compound; space group; system; functional; remark; result
trimethylsilylated α-cristobalite SiO2(101) (2.4 OSiMe3/nm², 2.4 OH/nm²); -; "C atom (in C2H4O; bonded to H, O and C, and to C of the surface) of reacted MeCHO (turned into C3H7O (with CH3 from the slab, on Si)), at a coverage of 0.61/nm²"; r2SCAN ΔSCF on r2SCAN+rVV10 geometries; "not checked against measurements; one of several forms of this termination; other products may be lower"; "core-level C 1s binding-energy shift (relative to C bonded to H, O and C in gaseous MeCHO) -2.43 eV; initial-state part of the C 1s shift (relative to C bonded to H, O and C in gaseous MeCHO) -0.86 eV; final-state (screening) part of the C 1s shift (relative to C bonded to H, O and C in gaseous MeCHO) -1.57 eV"
bare NiSi(010), in the setting Pnma, whose b is the shortest axis; -; C atom (bonded to O and 2 C, and to Si of the surface) of intact adsorbed hexafluoroacetylacetone (enol), coverage 0.89 per nm²; RPBE ΔSCF on r2SCAN+rVV10 geometries; "not checked against measurements; the thin slab distorts; the surface is metastable, as it has a lower form"; core-level C 1s binding-energy shift (relative to C bonded to O and 2 C in gaseous Hhfac, 1.31, 1.36 and 1.52 Å from its heavy neighbours, after adding the adsorbate-free surface's work function) -3.03 eV
bare C54-TiSi2(001); -; "C atom (in CO; bonded to O, and to Ti of the surface) of reacted CoCp(CO)2 (split into C5H5Co (on Si and Ti), CO (on Ti) and CO (on Si and Ti)), coverage 0.64 per nm²"; RPBE ΔSCF on r2SCAN+rVV10 geometries; "not checked against measurements; the thin slab distorts; the surface is metastable, as it has a lower form; other products may be lower"; core-level C 1s binding-energy shift (relative to C bonded to O and Co in gaseous CoCp(CO)2, after adding the adsorbate-free surface's work function) -3.67 eV
4H-SiC; P63mc; H–H defect pair (H_i–H_i), 4H polytype, charge 0, atom: C with 4 Si at 1.87 to 1.92 Å, 2.0 Å from the defect; r2SCAN ΔSCF; such values missed their lab check; "core-level C 1s binding-energy shift (relative to the same site in the perfect crystal) 0.06 eV; core-level C 1s binding-energy shift (relative to the mean over C's sites in the perfect crystal) 0.03 eV; initial-state part of the C 1s shift (relative to the same site in the perfect crystal) 0.12 eV; final-state (screening) part of the C 1s shift (relative to the same site in the perfect crystal) -0.06 eV"
hydroxylated monoclinic HfO2(-111), with 2.3 terminal OH and 2.3 bridging OH per nm²; -; C atom (bonded to 3 H and C) of intact adsorbed BuOH, coverage 0.76 per nm²; PBEsol ΔSCF on r2SCAN+rVV10 geometries; not checked against measurements; core-level C 1s binding-energy shift (relative to C bonded to 3 H and C in gaseous BuOH) -0.24 eV
bare Cu(111) surface; -; "C atom (in C3H7Cl2Si; bonded to 3 H and C) of reacted Si(nPr)Cl3 (split into C3H7Cl2Si (on Cu) and Cl (on Cu)), at a coverage of 1.14/nm²"; PBEsol ΔSCF on r2SCAN+rVV10 geometries; "not checked against measurements; other products may be lower; the hole is probably overscreened in this small cell; a charge-transfer final state, so the main line may lie higher"; core-level C 1s binding-energy shift (relative to C bonded to 3 H and C in gaseous Si(nPr)Cl3, after adding the adsorbate-free surface's work function) -1.43 eV
bare Co(0001) surface; -; "C atom (in CH3; bonded to 3 H, and to 3 Co of the surface; one of 2 alike) of reacted AlMe3 (split into CH3Al (on Co) and 2 × CH3 (on Co)), at a coverage of 1.19/nm²"; RPBE ΔSCF on r2SCAN+rVV10 geometries; "not checked against measurements; other products may be lower"; core-level C 1s binding-energy shift (relative to C bonded to 3 H and Al in gaseous AlMe3, after adding the adsorbate-free surface's work function) -0.70 eV
(OH + H)/Si(100)-(2×1) (one pair per dimer, all OH on one side of the row); -; "C atom (in C5H9N2, which has no bond to the surface; bonded to H, C and N; one of 2 alike) of reacted 1,3-dimethylimidazol-2-ylidene (turned into C5H9N2 (with H from the slab, with no bond to the surface)), at a coverage of 0.85/nm²"; r2SCAN ΔSCF on r2SCAN+rVV10 geometries; "not checked against measurements; other products may be lower; less sure, as electrons probably drifted into a level that the hole pulls down"; "core-level C 1s binding-energy shift (relative to C bonded to H, C and N in gaseous IMe) 0.81 eV; final-state (screening) part of the C 1s shift (relative to C bonded to H, C and N in gaseous IMe) -1.14 eV"
H/Si0.5Ge0.5(100)-(2×1) with two H per dimer, one on each atom; -; "C atom (in C2H5; bonded to 3 H and C) of reacted AlEt3 (split into C4H10Al (on Ge) and C2H5 (on Si)), at a coverage of 0.82/nm²"; HSE06 ΔSCF on r2SCAN+rVV10 geometries; "not checked against measurements; one random arrangement of the alloy; other products may be lower"; core-level C 1s binding-energy shift (relative to C bonded to 3 H and C in gaseous AlEt3) -0.38 eV
AlN(10-10) (clean surface); -; C atom (bonded to 2 H and C, and to Al of the surface) of intact adsorbed C2H4, at a coverage of 1.08/nm²; r2SCAN ΔSCF on r2SCAN+rVV10 geometries; not checked against measurements; "core-level C 1s binding-energy shift (relative to C bonded to 2 H and C in gaseous C2H4) -2.95 eV; initial-state part of the C 1s shift (relative to C bonded to 2 H and C in gaseous C2H4) -1.11 eV; final-state (screening) part of the C 1s shift (relative to C bonded to 2 H and C in gaseous C2H4) -1.84 eV"
bare α-Al2O3(0001); -; "C atom (in C4H10AlO; bonded to 3 H and Al, and to Al of the surface) of reacted AlMe2(OiPr) (split into C4H10AlO (on Al and O) and CH3 (on Al)), coverage 0.73 per nm²"; HSE06 ΔSCF on r2SCAN+rVV10 geometries; "not checked against measurements; other products may be lower"; core-level C 1s binding-energy shift (relative to C bonded to 3 H and Al in gaseous AlMe2(OiPr)) 0.14 eV
bare Mo(110) surface; -; C atom (bonded to O and Ru, and to 3 Mo of the surface) of intact adsorbed RuCpEt(CO)2, at a coverage of 0.89/nm²; r2SCAN ΔSCF on r2SCAN+rVV10 geometries; not checked against measurements; "core-level C 1s binding-energy shift (relative to C bonded to O and Ru in gaseous RuCpEt(CO)2, after adding the adsorbate-free surface's work function) -3.41 eV; initial-state part of the C 1s shift (relative to C bonded to O and Ru in gaseous RuCpEt(CO)2, after adding the adsorbate-free surface's work function) 0.07 eV; final-state (screening) part of the C 1s shift (relative to C bonded to O and Ru in gaseous RuCpEt(CO)2, after adding the adsorbate-free surface's work function) -3.48 eV"
β-Si3N4(0001) surface with 6.0 NH2 and 6.0 NH groups per nm²; -; "C atom (in C2H6ClSi; bonded to 3 H and Si; one of 2 alike) of the adsorbed product of the step N-H* + SiMe3Cl → N-SiMe2Cl* + CH4, at a coverage of 0.67/nm²"; r2SCAN ΔSCF on r2SCAN+rVV10 geometries; "not checked against measurements; the product may have lower forms"; "core-level C 1s binding-energy shift (relative to C bonded to 3 H and Si in gaseous SiMe3Cl) -1.63 eV; initial-state part of the C 1s shift (relative to C bonded to 3 H and Si in gaseous SiMe3Cl) -0.63 eV; final-state (screening) part of the C 1s shift (relative to C bonded to 3 H and Si in gaseous SiMe3Cl) -1.00 eV"
Ru(0001), with a quarter layer of O in hcp hollows (2×2); -; C atom (bonded to 3 H and Pt, and to Ru of the surface) of intact adsorbed Pt(MeCp)Me3, coverage 0.99 per nm²; PBEsol ΔSCF on r2SCAN+rVV10 geometries; "not checked against measurements; partly dissociated, with a bond stretched by over 18%"; core-level C 1s binding-energy shift (relative to C bonded to 3 H and Pt in gaseous Pt(MeCp)Me3, after adding the adsorbate-free surface's work function) -0.26 eV
NiAl(110) (clean surface); -; "C atom (bonded to 2 H, C and Ga; C-C 1.52 Å, C-Ga 2.10 Å; one of 2 alike) of intact adsorbed GaEt3, at a coverage of 1.08/nm²"; RPBE ΔSCF on r2SCAN+rVV10 geometries; "not checked against measurements; at best metastable, as a reacted form is lower"; core-level C 1s binding-energy shift (relative to C bonded to 2 H, C and Ga in gaseous GaEt3, after adding the adsorbate-free surface's work function) -1.47 eV
bare CoSi2(111), ending in a Si-Co-Si trilayer; -; "C atom (bonded to 3 H and C; one of 4 alike) of intact adsorbed Zr(NEtMe)4, coverage 0.91 per nm²"; r2SCAN ΔSCF on r2SCAN+rVV10 geometries; not checked against measurements; "core-level C 1s binding-energy shift (relative to C bonded to 3 H and C in gaseous Zr(NEtMe)4, after adding the adsorbate-free surface's work function) 0.26 eV; initial-state part of the C 1s shift (relative to C bonded to 3 H and C in gaseous Zr(NEtMe)4, after adding the adsorbate-free surface's work function) 2.00 eV; final-state (screening) part of the C 1s shift (relative to C bonded to 3 H and C in gaseous Zr(NEtMe)4, after adding the adsorbate-free surface's work function) -1.74 eV"